Calculated properties

Within BEEF-vdW, Ca substituting for Ba (12-fold site) in Ba2SrIn in P4mm (1 in 16) (remark: doubtful: it includes the strain energy of another functional's geometry) is found to have a substitution energy E_sub of 0.0 eV.
Within GGA-PBEsol, Nb substituting for Ni in Ni2SiO4 in Fd-3m (1 in 8) is found to have a substitution energy E_sub of -2.4 eV.